Calculated properties

LAK on r²SCAN geometries predicts that an O atom (neighbours In at 2.12 Å (which has 4 O), In at 2.20 Å (5 O), Ga at 2.21 Å (4 O), In at 2.44 Å (5 O); 3.09 Å from the defect) at an O vacancy (charge +1; the missing O was bonded to 2 Ga and 1 Zn; nearest metals Ga at 1.8 Å, Zn at 2.1 Å, Ga at 2.5 Å, In at 3.4 Å and In at 3.7 Å) in amorphous InGaZnO4 of low density (5.24 g/cm³) (remark: a learned potential made the glass; this form is never the stable one in HSE06) has a s-projected atomic spin population (PAW sphere) of 0.008 electrons and an atomic p spin population (PAW sphere) of 0.069 electrons.